{"compound": "AgMn(PO4)2", "space_group": "#2", "method": "r²SCAN+U", "elastic tensor component C44 [GPa]": 39.0, "elastic tensor component C55 [GPa]": 43.3, "elastic tensor component C66 [GPa]": 62.6, "elastic tensor component C14 [GPa]": 28.1, "elastic tensor component C15 [GPa]": 26.9, "elastic tensor component C16 [GPa]": 14.4}
{"compound": "La2ScVS6", "space_group": "P21/c", "method": "r2SCAN", "elastic tensor component C46 [GPa]": 2.8}
{"compound": "Nd2Si2O7", "space_group": "#14", "method": "r2SCAN", "elastic tensor component C11 [GPa]": 250, "elastic tensor component C12 [GPa]": 47.2, "elastic tensor component C13 [GPa]": 57.8, "elastic tensor component C22 [GPa]": 191, "elastic tensor component C23 [GPa]": 70.0, "elastic tensor component C33 [GPa]": 251}
{"compound": "intermetallic Mg2Ni", "space_group": "#140", "method": "r2SCAN", "elastic tensor component C11 [GPa]": 102, "elastic tensor component C12 [GPa]": 64.6, "elastic tensor component C13 [GPa]": 39.5, "elastic tensor component C33 [GPa]": 118, "elastic tensor component C44 [GPa]": 34.8, "elastic tensor component C66 [GPa]": 48.9}